DFT results

crystal; symmetry; system; functional; remark; result; experiment
CaPb3; Pm-3m; (221) surface; r2SCAN; -; specific surface energy 0.5 J/m^2; -
MgAlIO6; P4_2nm; -; r2SCAN; -; "ρ 5.00 g/cm3; energy relative to the most stable decomposition products 11 meV per atom; cohesive energy 4.40 eV atom⁻¹"; -
Pd3Cu2Au4Sn; R-3m; -; r2SCAN+rVV10; -; E_f -0.2 eV atom⁻¹; -
andalusite-type Al2GeO5; -; -; HSE06; -; calculated min. direct gap 5.70 eV; -
Yb6Nb13C18; R-3; -; LDA; -; total magnetic moment per atom 0.0 μB/atom; -
Zr5Ge4; P6_3/mcm; compare: structure; BEEF-vdW; -; "BEEF-vdW formation energy -0.788 eV atom⁻¹; BEEF-vdW ensemble standard deviation of the formation energy 0.135 eV atom⁻¹; ensemble standard deviation of the energy relative to the lower-energy structure reported in its trial 12 meV per atom; percentage of ensemble members favoring it over the trial's reported lower-energy structure 1 %"; -
LiGdMgSiO4F2; I4_1/acd; -; HSE06; the magnetic order is undecided; total magnetic moment per atom 0.0 μB/atom; -
TaRhPt; Pnma; (101) surface; r2SCAN; -; vacuum work function 4.3 eV; -
NaBaZrSbO6; R-3; -; r2SCAN; -; "shear modulus G 94 GPa; tensile modulus 229 GPa"; -
La8SiTe4S3; R-3m; -; r2SCAN+rVV10; -; E_f -2.0 eV atom⁻¹; -
CaCN2; R-3m; -; r2SCAN+rVV10; -; "ρ 2.32 g/cm3; energy relative to the most stable decomposition products -451 meV per atom; cohesive energy 5.94 eV atom⁻¹"; density = 2.29 g/cm³ (hexagonal, 298 K)
Nb2KrF12; P-1; -; r2SCAN+rVV10; -; volume 15 Å³ per atom; -
AgMgPS4; Pna2_1; -; r2SCAN; -; "ρ 3.15 g/cm3; energy relative to the most stable decomposition products 31 meV per atom; cohesive energy 3.49 eV atom⁻¹"; -
Bi3SnO7; C222_1; -; r2SCAN+rVV10; -; "maximum atomic magnetic moment μ_max 0.22 μB; net magnetization 0.00 T; ferromagnetic stabilization energy relative to the lowest competing magnetic order -5 meV per magnetic atom"; -
CsTaN2; I-42d; -; the study of doping limits (r2SCAN, against HSE06's band edges); -; n-type dopability limit below the conduction-band minimum (CBM) 0.15 eV; -
Hf3ZrO8; C2/c; -; r2SCAN; -; calculated band gap 4.8 eV; -
titanium disulfide (TiS2); R-3m; -; HSE06+D3; -; calculated band gap 0.4 eV; TiS2 (C6, P-3m1): optical gap = 0.7 eV (298 K, Ti1+xS2, x near 0)
yttrium metaborate (YB3O6); Ibam; -; HSE06; -; E_f -2.9 eV atom⁻¹; -
UZrC2; Fd-3m; -; r2SCAN; -; bulk modulus 164 GPa; -
antiperovskite Ni3ZnC; -; -; r2SCAN; -; bulk modulus 214 GPa; -
Cu3FeS4; I-42m; -; r2SCAN+rVV10; -; volume 17 Å³ per atom; -
Ba3SiO; R-3; -; r2SCAN+rVV10; -; E_f -1.2 eV atom⁻¹; -
monocalcium aluminate (CaAl2O4); P6_3; -; HSE06; -; calculated band gap 6.0 eV; -
K5TeSe2; I4/m; -; r2SCAN; -; volume 33 Å³ per atom; -
lanthanum(III) molybdate (La2Mo3O12); C2/c; (110) surface; r2SCAN; -; specific surface energy 0.5 J/m^2; -
NiCuZn2; P4/mmm; (111) surface, no spin; r2SCAN; -; vacuum work function 4.8 eV; -
magnesium chloride (MgCl2); P4_2/mnm; -; TDDFT on the F centre (PBE0, in an embedded cluster); -; "TDDFT mean energy of the F-centre absorption band 3.63 eV; position of the lowest-energy component of the F-center band from time-dependent DFT 3.14 eV; F-centre absorption band splitting by time-dependent density functional theory 1.27 eV"; -
Ta3AsS6; P6_322; -; r2SCAN+rVV10; -; bulk modulus 89 GPa; -
Ag4MnRu3(SO4)8; C2/m; -; r2SCAN; -; volume 13 Å³ per atom; -
Cu2GaBTe4; I-4; interstitial H; the study of a defect (r2SCAN+rVV10, against HSE06's band edges); -; defect formation energy at mid-gap under the most favorable growth conditions 0.87 eV; -
rock-salt barium oxide; Fm-3m; -; RPA on RPBE's orbitals, for r2SCAN+rVV10's lowest face; -; surface formation energy calculated within the random-phase approximation (RPA) 0.46 J/m^2; -
Cu4WO5; I4; -; r2SCAN; -; "shear modulus G 40 GPa; tensile modulus 111 GPa"; -